DFT results

[CCSD(T)//ωB97X-D3(BJ)] dissociative attachment process e + IrCl2 → Cl⁻ + IrCl in the gas phase (remark: not checked against measurements): thermochemical threshold E_th(0 K) = 0.44 eV
[LDA] tetragonal polymorph of HfO2 (P42/nmc) with 3.12% of its cation sites taken by Al and 3.12% by Nb, zero stress, one Hf30AlNbO64 special quasirandom structure (SQS) (remark: not checked against measurements; the cell is held, and may deform if free): average ion-clamped dielectric constant ε_∞ = 5.22
[PBE0-D3(BJ)] gaseous [SrF2]2: shortest Sr-F bond in the coordination sphere of the central atom = 2.140 Å, longest center-to-ligand Sr-F distance = 2.437 Å, intrinsic atomic orbital (IAO) charge of the central Sr atom = 1.89 e, central-atom Sr charge from Bader charge analysis = 1.71 e, distance between the two central atoms = 3.230 Å
[transition-state theory on optB88-vdW//r²SCAN+rVV10] amorphous SiO2 surface with an OH density of 4.1 nm⁻², reaction C4H10O3P* + H2O → BuPO3H2 + OH* at a full inhibitor layer of butylphosphonic acid (bound by BuPO3H2 + OH* → PC4H10O3* + H2O; 3.4 per nm²), in-plane cell area 1.45 nm², pressure of the gas 10 Pa (remark: r2SCAN+rVV10 missed its lab check on layers' densities and losses; one patch of a glass that a learned potential made; the slab has a lower form): −k_B d ln k_des/d(1/T) of the gaseous product at 250 °C = 1.22 eV, log10 of the desorption rate constant of the gaseous product in s⁻¹ at 250 °C = 8.0